Si(100)-(2×1), with one F on each dimer atom, etch step (*Si)2(*SiF)SiF + HF(g) → (*Si)(*SiF)SiF2 + *SiH (HF breaking the Si-Si back bond; doped with As; As in place of a subsurface Si, two bonds from the site), 1.18 nm² cell / transition-state theory on rev-vdW-DF2//r2SCAN+rVV10 (remark: r2SCAN+rVV10 missed its lab check on barriers; a state is metallic, and so sensitive to the k-mesh; for very heavy doping, and the dopant's effect is uncertain by about 0.1 eV) / log10 of the reaction rate per free site in s⁻¹ from the gas phase at 1 Torr and 25 °C: -15.5 / log10 of the reaction rate per free site in s⁻¹ from the gas phase at 1 Torr and 250 °C: -7.5 / log10 of the reaction rate per free site in s⁻¹ from the gas phase at 1 Torr and 600 °C: -3.1 / log10 of the rate constant in s⁻¹ for reaction from the adsorbed state at 25 °C: -11.9 / log10 of the rate constant in s⁻¹ for reaction from the adsorbed state at 250 °C: -1.5 / log10 of the rate constant in s⁻¹ for reaction from the adsorbed state at 600 °C: 4.0
hydroxylated (101) surface of α-cristobalite SiO2, 4.9 OH nm⁻², all single silanols, reaction O-MoOCl3* + H2O → O-MoOCl2(OH)* + HCl (co-reactant's ligand exchange; following O-H* + MoOCl4 → O-MoOCl3* + HCl; the grafted Mo is bonded to one O of the surface), cell cross-section 1.63 nm² parallel to the surface / transition-state theory on r2SCAN+rVV10 (remark: this method missed its lab check on barriers; the products lie above the transition state) / log10 of the reaction rate per free site in s⁻¹ from the gas at 1 Torr and 300 °C: 4.8 / log10 of the reaction rate per free site in s⁻¹ from the gas at 1 Torr and 400 °C: 4.2 / log10 of the rate constant in s⁻¹ from the adsorbed state at 100 °C: 6.0 / log10 of the rate constant in s⁻¹ from the adsorbed state at 200 °C: 7.2 / log10 of the rate constant in s⁻¹ from the adsorbed state at 300 °C: 8.1 / log10 of the rate constant in s⁻¹ from the adsorbed state at 400 °C: 8.6